{"formula": "IrCo4 intermetallic", "sg": "I4/m, no. 87", "xc": "DFT-PBEsol", "remark": "without LO-TO splitting", "highest phonon wavenumber at q = 0 (without LO–TO splitting) [1/cm]": 253}